DFT results

Within r2SCAN on HSE06 geometries, Ag on Ga's site in InGaZnO4 in P2/m (Ga and Zn ordered in rows, charge -1, spin 1/2, about Cs symmetry, nucleus: In with 6 O at 2.16 to 2.23 Å, 3.68 Å from the atom with the most spin) (remark: the isotropic part lacks core polarization) is found to have an A$_{iso}$(¹¹⁵In) of -15.7 MHz and a ¹¹⁵In dipolar hyperfine coupling T (A∥ = A$_{iso}$ + 2T) of 0.71 MHz.